Simulation summary

1. AgPO3 (Pnma): DFT (r2SCAN) electron effective mass m_n* (density of states) 0.62 m₀, conduction band effective density of states N_c at 300 K 1.2e+19 cm^-3, ΔE to next CB 1.29 eV, hole effective mass 1.7 m₀, hole density-of-states effective mass 2.0 m₀, effective density of states for holes at T = 300 K 6.9e+19 cm^-3
2. Fr2PuF6 (P-3m1): DFT (r2SCAN) electron effective mass m_n* (density of states) 25 m₀, conduction band effective density of states N_c at 300 K 3.2e+21 cm^-3, energy separation to the next conduction band of the same spin 0.20 eV, energy of the opposite-spin conduction band minimum above the CBM 0.95 eV, hole density-of-states effective mass 28 m₀, effective density of states for holes at T = 300 K 3.8e+21 cm^-3
3. Sr2ClF3 (P-3m1): DFT (r2SCAN) electron effective mass m_n* (density of states) 0.50 m₀, conduction band effective density of states N_c at 300 K 8.9e+18 cm^-3, ΔE to next CB 1.77 eV, hole effective mass 3.3 m₀, hole density-of-states effective mass 4.1 m₀, effective density of states for holes at T = 300 K 2.1e+20 cm^-3
4. LaTiSiO5 (C2/c): r2SCAN+U electron effective mass m_n* (density of states) 3.1 m₀, conduction band effective density of states N_c at 300 K 1.3e+20 cm^-3, energy separation to the next conduction band of the same spin 0.00 eV, hole density-of-states effective mass 39 m₀, effective density of states for holes at T = 300 K 6.1e+21 cm^-3, splitting between the top valence band and the next same-spin band 0.00 eV